| compound | case | functional | remark | isotropic ¹¹⁵In HFCC [MHz] | principal ¹¹⁵In hyperfine coupling constant of least magnitude [MHz] | principal ¹¹⁵In hyperfine coupling constant of intermediate magnitude [MHz] | largest-magnitude principal value of the ¹¹⁵In hyperfine tensor [MHz] |
|---|---|---|---|---|---|---|---|
| InGaZnO₄ (amorphous, low density, 4.75 g/cm³) | In atom (neighbours O at 2.04, 2.09, 2.13, 2.19 and 2.22 Å; nearest metal Ga at 2.95 Å; 4.76 Å from the defect) at an O vacancy (charge +1; the missing O was bonded to 3 In; nearest metals In at 2.2 Å, In at 2.3 Å, In at 3.0 Å, Zn at 3.2 Å and In at 3.7 Å) | DFT-r2SCAN | not checked against measurements; a learned potential made the glass; this method's Ga and In couplings were 30 to 70% too small in two measured radicals; the isotropic part lacks core polarization; this form is never the stable one in HSE06 | 205 | 203 | 203 | 210 |